crystal  space group  system  method  remark  result  experiment
cubic perovskite SrTaO₃  -  -  PET-OMAD-S (machine-learned potential)  -  lowest optical phonon at the zone centre (negative if imaginary) 59.87 cm⁻¹  -
Ag₃Cu₃Sn₂  R3m  -  PBEsol  -  calculated band gap 0.00 eV  -
LaPt₂GeSi  Pmm2  ε_biax = +3% in the (100) plane  PBE  -  volume 20.0 Å³/atom  -
GaAlWO6  P-421m  -1% biaxial strain in the (001) plane  SevenNet-0+D3(BJ) (machine-learned potential)  -  volume 10.1 Å³/atom  -
PdNi  R-3m  -0.75% biaxial strain in the (0001) plane  MEAM (force field)  -  volume 13.1 Å³/atom  -
MnPS₃  C2/m  ε_biax = -0.5% in the (001) plane  vdW-DF  -  magnetic moment 0.00 μB/atom  -
TiS₂  P3̄m1  -  GFN1-xTB (tight binding)  doubtful: it relaxed to a cell whose proportions differ from the given one's by over 8%; without LO-TO splitting  highest zone-center phonon 312 cm-1  -
BAlPSb  P3m1  under 4 GPa  PBEsol  -  volume 18.5 Å³/atom  -
GeSi₃O₈  C2/m  ε_[001] = +1%, uniaxial  PBE  -  calculated smallest direct gap 3.733 eV  -
Sr₂Pd₄As₂SbP  P4mm  ε_biax = +2.4% in the (100) plane  revPBE  -  density of states within about 0.2 eV of the Fermi level 0.446 states/eV per atom  -
Nb₃WS₄Se₄  -  2D sheet, uniaxial strain of +1% in the sheet plane, transverse to the shortest primitive vector  PET-OMat-S (machine-learned potential)  -  energy relative to the unstrained cell 0.655 meV/atom; uniaxial stress, positive in tension 0.673 N/m  -
Cd₃HgSe₂Te₂  Pmm2  -  B3PW91  -  calculated smallest direct gap 1.304 eV  -
LiSbSe2  P3m1  -  HSE06+D3(BJ)  -  calculated band gap 0.65 eV  -
Hf₃Mo₂WC₃N₃  P31m  +2% (0001) biaxial strain, out-of-plane dimension fixed  PBEsol  -  density of states within about 0.4 eV of the Fermi level 0.382 states/eV per atom; energy relative to the unstrained cell 19.00 meV/atom; mean in-plane stress, positive in tension 13.48 GPa  -
NbTaTi2Si4  Pmmm  -  LDA (VWN)  -  density of states within about 0.2 eV of the Fermi level 0.482 states/eV per atom  -
Sr₃SiS  P3m1  under 2 GPa  PBEsol  -  volume 29.9 Å³/atom  -
Sc₂Nb₂AuAg  P1  P1 atomic arrangement  PET-OMat-S (machine-learned potential)  -  formation energy -0.13 eV/atom  -
KLiSO  P3m1  -  revPBE  doubtful: it includes the strain energy of another functional's geometry  formation energy -0.92 eV/atom  -
NbMoSe₃Te  P3m1  -  rev-vdW-DF2  -  density 6.874 g/cm³; mean distance to the nearest neighbour 2.607 Å; lattice constant a 3.438 Å; lattice constant c 13.06 Å; mean distance from the Nb site to its 6 nearest neighbours 2.604 Å  -
MnFeBr₆  R3  +3.6% (0001) biaxial strain, out-of-plane dimension fixed  rev-vdW-DF2  -  mean distance to the nearest neighbour 2.522 Å; shortest distance from Br to its first shell of neighbours 2.514 Å; longest distance from Br to its first shell of neighbours 2.581 Å  -
CuPdSn  I4/mmm  -  PET-OMat-S (machine-learned potential)  -  elastic constant C44 40.41 GPa; Poisson's ratio (Hill average) 0.349; longitudinal speed of sound in a polycrystal 4.007 km/s; transverse speed of sound in a polycrystal 1.928 km/s; elastic Debye temperature 250.2 K  -
1T-HfS2  P-3m1  -2% biaxial strain in the (0001) plane  HSE03  -  calculated band gap 1.27 eV  unstrained HfS2 (P-3m1): band gap = 1.96 eV
HfNbNO₃  P2₁  -  PBEsol  -  density 8.396 g/cm³; mean distance to the nearest neighbour 2.011 Å; lattice constant a 5.021 Å; lattice constant b 5.069 Å; lattice constant c 5.252 Å; β of the conventional cell 99.39 °  -
Nb2O5  Cmmm  +1.2% uniaxial strain along [100]  HSE06@PBE  -  calculated smallest direct gap 4.006 eV  unstrained Nb2O5 (orthorhombic, Pbam): band gap = 3.5 eV